Computed values

| Formula | Symmetry | Case | Functional | Remark | Square-wire resistivity at 295 K (5 nm wide) [μΩ cm] | Square-wire resistivity at 295 K (10 nm wide) [μΩ cm] | Square-wire resistivity at 295 K (20 nm wide) [μΩ cm] |
|---|---|---|---|---|---|---|---|
| CaAg$_{2}$ | Imma | (100)-oriented single crystal, current direction [010], completely diffuse boundary scattering at the surfaces | r2SCAN + a Boltzmann size-effect model | not checked against measurements; its bulk resistivity comes from a calculation that missed its lab check | 39.5 | 25.1 | 17.5 |